Calculated properties

PET-MAD-S 1.6 (machine-learned potential) predicts that Mg₂Pd₆B (Fm3̄m, No. 225) has an incompressibility of 134 GPa.
MACE-MPA-0 (machine-learned potential) predicts that Sc₆ZrSnO₂ (Cm, No. 8) has an incompressibility of 85 GPa.
PET-OMat-S (machine-learned potential) predicts that Mn₂Fe₂CoNi₃ (Fmmm, No. 69) (remark: doubtful: the cells may differ in a second way, such as a distortion that only some of them made, so their differences needn't come from the stated change) has an incompressibility of 124 GPa.
DFT-PBEsol gives Pb₃CdSe₄ (I4/mmm, No. 139) an incompressibility of 56 GPa.
PET-MAD-S 1.6 (machine-learned potential) predicts that HgMg₄SSe₄ (R3m, No. 160) has an incompressibility of 49 GPa.
PET-OMat-S (machine-learned potential) gives HfCuPb (P6₃/mmc, No. 194) an incompressibility of 101 GPa.
MACE-MPA-0+D3(BJ) (machine-learned potential) predicts that AgH₂OCl (Pmma, No. 51) has an incompressibility of 35 GPa.
PET-OMat-S (machine-learned potential) gives CoVRhSe4 (Cm) an incompressibility of 81 GPa.